Simulation summary

Calculations on a (001)-oriented Ir2Ni8Zn surface (space group C2/m, No. 12) (film thickness 10.9 Å) with SevenNet-0 (machine-learned potential) yield a specific surface energy of 2.56 J/m². Calculations on the (100) surface of BaMgAu2Zn (space group I-4m2) (4.3 Å film) with r2SCAN+SOC (remark: doubtful: it includes the strain energy of another functional's geometry) yield a specific surface energy of 0.76 J/m². With r2SCAN, we obtain for a (101)-oriented Ca5PdAg4 surface (space group P4/mmm, No. 123) (film thickness 7.1 Å) a specific surface energy of 0.74 J/m². Calculations on a (010)-oriented Sc2NiAs surface (space group Amm2, No. 38) (film thickness 9.1 Å) with PBEsol yield a specific surface energy of 1.76 J/m². Calculations on a (100)-oriented SrLaNiO4 surface (space group I4mm, No. 107) (film thickness 3.8 Å) with MACE-MPA-0 (machine-learned potential) yield a specific surface energy of 0.90 J/m². Calculations on a (001)-oriented ScIrGa2 surface (space group P21/m, No. 11) (film thickness 4.8 Å) with r2SCAN yield a specific surface energy of 1.39 J/m². Calculations on a (11-20)-oriented CdZn4SeTe4 surface (space group R3m, No. 160) (film thickness 6.4 Å) with LDA (remark: doubtful: it includes the strain energy of another functional's geometry) yield a specific surface energy of 0.46 J/m². Calculations on a (100)-oriented BaNiGa3 surface (space group I4mm, No. 107) (film thickness 6.6 Å) with r2SCAN+rVV10 (remark: doubtful: it includes the strain energy of another functional's geometry) yield a specific surface energy of 0.99 J/m². Calculations on a (100)-oriented WMo10 surface (space group C2/m, No. 12) (film thickness 9.5 Å) with MACE-MPA-0 (machine-learned potential) yield a specific surface energy of 3.00 J/m². With LDA, we obtain for the (101) surface of BaFe2Si2 (space group I4/mmm) (3.8 Å film) (remark: doubtful: it includes the strain energy of another functional's geometry) a specific surface energy of 1.74 J/m². With PBEsol+SOC, we obtain for a (11-20)-oriented GdCuGe surface (space group P63/mmc, No. 194) (film thickness 4.2 Å) a specific surface energy of 1.48 J/m². Calculations on a (100)-oriented V3C surface (space group Pmmn, No. 59) (film thickness 10.4 Å) with PET-OMat-S (machine-learned potential) yield a specific surface energy of 2.45 J/m². Calculations on a (001)-oriented YPo surface (space group Fm-3m, No. 225) (film thickness 9.4 Å) with PET-MAD-S 1.6 (machine-learned potential) yield a specific surface energy of 0.25 J/m². Calculations on a (010)-oriented HfCrSi surface (space group Pnma, No. 62) (film thickness 5.1 Å) with PBEsol (remark: doubtful) yield a specific surface energy of 2.75 J/m². Calculations on the (010) surface of ZrTiMo2C4 (space group C2/m) (6.2 Å film) with PET-OMat-S (machine-learned potential) yield a specific surface energy of 2.65 J/m². Calculations on the (100) surface of InSb (space group P42/mnm) (11.9 Å film) with LDA (remark: doubtful: it includes the strain energy of another functional's geometry) yield a specific surface energy of 0.34 J/m².